Calculated properties

CsCaBr3 (P4/mbm) was studied in evGW0@r2SCAN, where its calculated band gap E_g equals 7.3 eV.

IrPd2Al4 (Cmmm, no. 65) was studied in vdW-DF3-opt1 (remark: doubtful: it includes the strain energy of another functional's geometry), where its E_f equals -0.8 eV/atom.

Sr2K2AsPO8 (Amm2, no. 38) was studied in M11-L (remark: doubtful), where its hole effective mass (harmonic mean over directions) equals 7.801 mₑ.

CoZn5 (R32) was studied in HSE06, where its atomic volume equals 13 A^3/atom.

Within PBEsol, Ru3AuAl4 (Pmmm, no. 47) is found to have a frequency of the lowest Γ-point optical mode (negative values denote imaginary frequencies) of 94.57 cm⁻¹, an e-ph coupling constant of 0.103 and an electron mean free path λ (300 K) of 39.46 nm.

Within PBEsol, HfPtSi (F-43m, no. 216) is found to have an electron effective mass m* of 1.05 mₑ.

Nb3CoAl3Si2 (P-62m, no. 189) was studied in MACE-MPA-0 (machine-learned potential), where its frequency of the lowest Γ-point optical mode (negative values denote imaginary frequencies) equals 88.84 cm⁻¹.

Si3Ge2Sn (I-4m2, no. 119) (1 GPa) was studied in PBEsol, where its atomic volume equals 23 A^3/atom.

Sn2GeSe3 (P3m1, no. 156) (+1.6% (11-20) biaxial strain, out-of-plane dimension fixed) was studied in SOGGA11 (remark: doubtful), where its E_strain equals 5.514 meV atom⁻¹ and its mean in-plane stress σ_∥ (positive = tensile) equals 2.451 GPa.

Within HSE06, Hf2CuH2 (I4/mmm, no. 139) (in the Hf2PdH2 lattice) is found to have a calculated band gap E_g of 0.0 eV.

K2NaAs (F-43m, no. 216) was studied in WC, where its atomic volume equals 28 A^3/atom.

MoCo3 (P63/mmc) (on the lattice of MoRh3) was studied in PET-OMat-S (machine-learned potential) (remark: without LO-TO splitting), where its highest Γ-point phonon frequency equals 175 cm⁻¹.

Within SG4, ordered Zn1.5Cd0.5BiPN4 (P1, no. 1) is found to have an atomic volume of 13 A^3/atom.

cubic CdS (F-43m, no. 216) was studied in LDA (remark: doubtful), where its relative permittivity ε_r (electronic contribution, averaged over directions) equals 6.855 and its mean long-wavelength refractive index equals 2.618. As measured, it has an electronic permittivity of 5.27 (zincblende) and a refractive index of 2.5 (hawleyite, at 589 nm).

Within SCAN+rVV10, RbTlS2 (P-6m2, no. 187) is found to have an E_f of -0.7 eV/atom.

TlNaCu2Se2 (P-3m1, no. 164) was studied in PBEsol (remark: without LO-TO splitting), where its highest Γ-point phonon frequency equals 213 cm⁻¹.

Within MACE-MPA-0 (machine-learned potential), TaP (I41md) (+1.6% biaxial strain in the (001) plane, other dimensions held) is found to have a frequency of the lowest Γ-point optical mode (negative values denote imaginary frequencies) of 89.22 cm⁻¹.

Within HISS, Sc4SnC2Se (P-6m2) is found to have a mean density of states in a window of roughly ±0.2 eV centred on E_F of 0.148 states/eV per atom.

PbBrI (R-3m, no. 166) (ε_biax = -1% in the (0001) plane) was studied in PET-OMAD-S+D3(BJ) (machine-learned potential), where its E_strain equals 0.442 meV atom⁻¹ and its mean in-plane stress σ_∥ (positive = tensile) equals -0.208 GPa.

K2MgCdSb2 (P-4m2) was studied in vdW-DF-C09, where its E_f equals -0.6 eV/atom.

ZrIn3 (I4/mmm, no. 139) (+2.4% (001) biaxial strain, out-of-plane dimension fixed) was studied in HSEsol, where its calculated band gap E_g equals 0.0 eV.

Within PBEsol, Na3La2AcTe6 (C2/m) (remark: doubtful) is found to have an electron effective mass m* of 0.46 mₑ.

tetragonal BaO2 ([001]–[110] shear strain: +3%) was studied in WC, where its E_strain equals 1.223 meV atom⁻¹ and its shearing stress equals 0.819 GPa.

MgSc2HfO6 (R3) was studied in evGW0@r2SCAN, where its calculated band gap E_g equals 7.4 eV.

Within PBEsol, Li3Cl2At (Imm2) is found to have a compression modulus of 20 GPa.

Au2AgZn (P4/mmm) was studied in PBEsol, where its atomic volume equals 16 A^3/atom.

SrNiRuGe2 (I-4m2, no. 119) was studied in MACE-MPA-0 (machine-learned potential), where its second-order elastic constant C44 equals 46.28 GPa, its ν (Hill average) equals 0.259, its longitudinal wave velocity of the polycrystalline aggregate equals 4.176 km/s, its transverse sound velocity v_t of the polycrystalline aggregate equals 2.383 km/s and its Θ_D (elastic) equals 295.3 K.

Within HSE06, Y3IrAg2 (P-3m1, no. 164) is found to have a mean density of states in a window of roughly ±0.2 eV centred on E_F of 0.603 states/eV per atom, a shear modulus (VRH average) of 34.39 GPa, a VRH-averaged elastic modulus E of 91.29 GPa, a second-order elastic constant C11 of 134.8 GPa, a second-order elastic constant C12 of 72.32 GPa and a second-order elastic constant C13 of 60.80 GPa.

Within PBEsol, RbNa2CuS2 (I4/mmm, no. 139) is found to have a relative permittivity ε_r (electronic contribution, averaged over directions) of 3.692, a mean long-wavelength refractive index of 1.921 and a birefringence (n_e − n_o) of 0.207.

MoAs (P-6m2, no. 187) (uniaxial strain ∥ [0001]: -3%) was studied in PBEsol, where its atomic volume equals 16 A^3/atom.

Within LDA, RuCoNiAl3 (P4mm, no. 99) is found to have a mean density of states in a window of roughly ±0.2 eV centred on E_F of 0.397 states/eV per atom.

AuGaTe2 (I-42d, no. 122) was studied in LDA, where its atomic volume equals 29 A^3/atom.